bare Ru(0001), reaction Ru(tmm)(CO)3 → C7H5O3Ru* + H* (by C-H scission; Ru(tmm)(CO)3 = tricarbonyl(trimethylenemethane)ruthenium) at a full inhibitor layer of methanesulfonic acid (bound by MeSO3H → CH3SO3* + ½ H2; 5.7 per nm²), less one molecule per cell,, 1.57 nm² cell by rev-vdW-DF2//r2SCAN+rVV10 (remark: not checked against measurements; the inhibitors move aside, over an unknown barrier) → apparent activation energy relative to the separated reactants 1.94 eV, activation barrier from the adsorbed state 2.49 eV, change in transition-state energy on inhibition, inhibited minus uninhibited, most favourable site on each surface 4.98 eV, ΔE, separated reactants → adsorbed products 1.51 eV